Simulation summary

[r²SCAN] Σ33 (714)[11-2] symmetric tilt grain boundary in fcc Cu (remark: this method missed its lab check): GBE = 0.901 J m-2, V_xs/A = 0.29 Å